Ag4SnSb (space group P4/mmm) was studied in GGA-PBEsol, where its N(E) within ~0.2 eV of E_F equals 0.333 states/eV per atom. A neutral Al antisite on the Pd site (Al_{Pd}) in hexagonal intermetallic HfPdNiAl (space group P-6m2) (supercell of 32 atoms) was studied in v2-sregTM, where its N(E) within ~0.4 eV of E_F equals 0.502 states/eV per atom. Within vdW-DF3-opt2, a neutral Al vacancy (V_{Al}) (site 4 of 9) in trigonal intermetallic Pt5NiAl9 (space group P3m1) (supercell of 45 atoms) (remark: doubtful) is found to have a N(E) within ~0.4 eV of E_F of 0.249 states/eV per atom. The (11-20) surface of MgAs2O6 (space group P-31m) (4.8 Å film) was studied in SCAN+rVV10, where its conduction band minimum below the vacuum level equals 5.43 eV.